orthorhombic CaMg2CdTe3Se (space group Immm) by HSE06 (remark: doubtful: the cell and its end members may not have kept one structure) → energy of mixing ΔE_mix (reference states: CaMg2CdSe4 and CaMg2CdTe4, both in space group I4/mmm) 9.726 meV atom⁻¹
CaMg2CdTe2Se2 (space group I4/mmm) by r2SCANh (remark: doubtful: the cell and its end members may not have kept one structure) → energy of mixing ΔE_mix (reference states: CaMg2CdSe4 and CaMg2CdTe4, both in space group I4/mmm) 26.43 meV atom⁻¹